DFT results

Calculations on MgMo3S4 (magnesium molybdenum sulfide) (#2) with DFT-HSE06 yield a theoretical minimum direct band gap of 2.00 eV.